Simulation summary

1. SiO2-on-Si3N4 structure, added Cl atom (bonded to 2 Si at 2.13 to 2.19 Å with an angle of 102°; 1.9 Å into the amorphous SiO2 from the interface) at an N vacancy with added Cl (charge 0; 1.9 Å into the amorphous SiO2 from the interface) in a stack: HSE (remark: one small model of the interface; atoms move off their sites) q_IAO(Cl) in the ground state -0.09 e
2. C (space group Fd-3m), Mg on C's site next to interstitial C, charge -1, spin 1/2, about Cs symmetry, nucleus: C with 4 C at 1.49 to 1.56 Å, 2.25 Å from the atom with the most spin, mean of 2 alike: r2SCAN on HSE06 geometries net spin within the atom's Voronoi cell 0.031 electrons
3. V2N (space group P-31m), solute Hf atoms, rich limits from the elemental reference phases or the onset of spontaneous vacancy formation, neglecting secondary compound phases: r²SCAN (remark: this method missed its lab check) activation energy for V-vacancy-mediated diffusion at equilibrium under V-rich conditions, referenced to the most stable site 5.14 eV, equilibrium activation energy Q for diffusion via V vacancies in the N-rich limit, measured from its lowest-energy site 3.50 eV
4. hydroxyl-terminated monoclinic HfO2(-111) with 2.3 terminal and 2.3 bridged OH per nm², band of the bend of OH bonded to two Hf (the lower in wavenumber of 2 such; 2 modes per cell) at the reacting site before the step O-H* + SiH3(NSi2H6) → O-SiH3* + disilazane, lateral cell size 1.3 nm²: r2SCAN+rVV10 (remark: not checked against measurements) infrared intensity per cell for polarization perpendicular to the surface 58 km/mol
5. m-ZrO2, nitrogen-for-oxygen substitution, on O bonded to 3 Zr at 2.09 Å on average, magnetization 0 μB per cell at charge +1 and 1 μB per cell at charge 0: HISS (remark: one charge is never the lowest (negative U); a lower electronic state was found; such values missed their lab check) energy released on relaxing charge state +1 from the equilibrium geometry of charge state 0 to its own 2.69 eV
6. the gas-phase protolysis ZrCl4 + (CH3)2NNH2 → Zr(CH3N(CH3)NH)Cl3 + HCl: ωB97M-V//ωB97X-D3(BJ) (remark: this method missed its lab check on transition metals' reaction enthalpies) heat of reaction ΔH at 298 K 4.0 kJ mol⁻¹, ΔrG(100 °C, 1 bar) 12.3 kJ mol⁻¹, ΔrG(200 °C, 1 bar) 14.6 kJ mol⁻¹, ΔrG(300 °C, 1 bar) 16.8 kJ mol⁻¹, ΔrG(400 °C, 1 bar) 18.8 kJ mol⁻¹
7. amorphous Ga-Zn oxide (Ga:Zn = 5:1), O atom (of a hydroxyl; neighbours Ga at 1.90 Å (which has 4 O), Zn at 1.97 Å (4 O); H at 1.032 Å; 1.03 Å from the defect) at interstitial H (charge +1; as a hydroxyl; nearest metals Ga at 2.3 Å, Zn at 2.3 Å, Ga at 2.7 Å, Ga at 3.0 Å and Ga at 3.6 Å): HSE06 on r2SCAN geometries (remark: such values missed their lab check; a learned potential made the glass) ¹⁷O quadrupole coupling constant (C_Q) 6.12 MHz, η (EFG) 0.20
8. the gas-phase dissociative ionization e⁻ + HfCp(NMe2) → Hf(NMe2)⁺ + Cp + 2 e⁻: CCSD(T)//ωB97X-D3(BJ) (remark: not checked against measurements; spin-contaminated) thermochemical threshold Eth(0 K) 10.10 eV
9. transfer of one hydrogen atom from SiH4* to the surface, leaving SiH3*, on Mo(110) initially covered with 2.3 Cp rings/nm², simulation cell of 1.75 nm² in the surface plane: rev-vdW-DF2 (remark: not checked against measurements; an adsorbed state may be short-lived; it may split as it lands) ΔE of reaction with adsorbates at infinite separation -0.44 eV
10. bond scission of adsorbed CH3C(O)2CHC(CH)O that gives CH3C(O)2CHC(C)O* and H* on rhodium (100): r2SCAN+rVV10//rev-vdW-DF2 (remark: not checked against measurements) ΔE of reaction with adsorbates at infinite separation -0.11 eV
11. vapor-phase ligand metathesis of ZrH2Cl2 with AlH3 giving ZrH3Cl and AlH2Cl: collision-limit rate theory on CCSD(T)//ωB97X-D3(BJ) (remark: not checked against measurements; no saddle was found, and the real rate may be far lower; the pair may be trapped as a complex) log10 of an upper bound on the high-pressure-limit rate coefficient in cm³ molecule⁻¹ s⁻¹ at 100 °C -17.4, log10 of an upper bound on the high-pressure-limit rate coefficient in cm³ molecule⁻¹ s⁻¹ at 200 °C -15.5, log10 of an upper bound on the high-pressure-limit rate coefficient in cm³ molecule⁻¹ s⁻¹ at 300 °C -14.3, log10 of an upper bound on the high-pressure-limit rate coefficient in cm³ molecule⁻¹ s⁻¹ at 400 °C -13.4
12. HfZrO4 (space group Pc), yttrium-for-zirconium substitution, polar orthorhombic phase, Hf and Zr in alternate (001) planes, charge +1, spin 1, about C1 symmetry, nucleus: O with 2 Hf at 2.06 to 2.34 Å, 1 Zr at 2.18 Å and 1 O at 2.34 Å, 2.93 Å from the atom with the most spin: HSE (remark: a lower, rearranged state exists) spin-up minus spin-down p occupation in the atom's PAW sphere 0.288 electrons